DFT results

Q: What does r2SCAN give for the lanthanum cobalt germanide LaCoGe (No. 129) (no spin)?
A: The density is 7.25 g/cm³, the cohesive energy is 4.72 eV/atom and the states at Fermi level is 0.732 per eV per atom.